Computed values

We ran DFT-r2SCAN on Sn substituting for Sb (6-fold site) in InSb-IV (Cmcm) (1 in 12) (remark: doubtful: this method may have relaxed the cell to another structure than the given one) and found that its substitutional energy is 0.4 eV.